DFT results

Ge(111):Cl with one Cl on every top-layer Ge atom, plus 4.8 adsorbed Cl per nm², 1.25 nm² surface cell by r²SCAN+rVV10 (remark: a rebuilt layer, which a real surface needn't reach; from a provisional projection) => mean ICOHP of the intact back bonds to Ge before the modification (surface Ge bonded to 1 Cl of the added atoms) -5.24 eV, mean ICOHP of the intact back bonds to Ge after the modification (surface Ge bonded to 1 Cl of the added atoms) -4.32 eV